HSE06 gives a (111) slab of Mn3Sb (about 9 Å thick, with nickel in place of the outermost manganese) a density of states within about 0.2 eV of the Fermi level of 0.262 states/eV per atom, a spin polarisation near the Fermi level of -17.16 % and a largest spin moment on one atom of 3.747 μB.
r²SCAN predicts that GaMnSn (I4/mmm, no. 139) (remark: doubtful; without LO-TO splitting) has a highest zone-center phonon frequency of 215 cm-1.
PET-OMat-S (machine-learned potential) predicts that europium hydride bromide (P4/nmm, no. 129) has a bulk modulus of 24 GPa.
PET-OMat-S (machine-learned potential) predicts that Ba2CaS4Sr (Cmmm, no. 65) has a formation energy of -2.04 eV/atom.
LAK predicts that Ga2NbW5 (P-4m2, no. 115) has a density of states within about 0.4 eV of the Fermi level of 0.298 states/eV per atom.
r²SCAN gives the (110) surface of VWCr2 (Fm-3m) (6.2 Å film) a work function of 4.87 eV.
rVV10 predicts that a 2D slab of Te3V2 (C2/m, no. 12) (layer count 1) has a density of states within about 0.2 eV of the Fermi level of 0.630 states/eV per atom.
r2SCAN+SOC predicts that the Ca3Co4Ga2(010) surface (C2/m, no. 12) (4.1 Å thick) has a net magnetic moment of 0.65 μB/atom.